When LiCa3Ga3 (C2/m) is calculated with PBEsol, the density is 3.31 g/cm³, the energy above competing phases is 29 meV/atom and the states at Fermi level is 0.67 per eV per atom.
When Mg5FeRh6 (Immm) is calculated with r²SCAN, the net magnetic moment is 0.00 μB per atom.
We ran r²SCAN on Ti2Re (P-3m1) and found that its volume is 15.7 Å³ per atom.
When tetragonal germanium oxide is calculated with r²SCAN, the mean linear thermal expansion at 300 K in the full quasi-harmonic approximation by r2SCAN is 5.5 10⁻⁶/K, the share of the positive part of the expansion at 300 K that modes with a negative Grüneisen parameter cancel, by r2SCAN is 0.00 %, the lowest thermal expansion in any direction at 300 K by r2SCAN is 2.2 10⁻⁶/K and the highest thermal expansion in any direction at 300 K by r2SCAN is 6.9 10⁻⁶/K. As measured, it has a linear thermal expansion coefficient of 4.51 10⁻⁶/K (tetragonal, 300 K, directional average).
When Tl2MnSnSe4 (I-42m) is calculated with r²SCAN+rVV10 (remark: without LO-TO splitting), the highest zone-center phonon frequency is 252 cm⁻¹.
When Ti4Al2CO (P-3m1) is calculated with r²SCAN, the phonon-limited resistivity at 300 K along the best direction in r2SCAN, with any correction for spin-orbit coupling is 27.07 μΩ cm and the product of density and phonon-limited resistivity at 300 K is 157.3 μΩ cm g/cm³.
When the (011) surface plane of Sc6Ni2Pd (Immm) (without spin polarization) is calculated with r²SCAN, the surface energy is 1.32 J/m².
We ran r²SCAN+rVV10, for the best-conducting or the mean polarisation on β1-trinickel silicide (remark: above a zero of ε1 at 0.23 eV that is too damped to count) and found that its energy of the lowest plasmon for the best-conducting or the mean polarisation is 20.28 eV.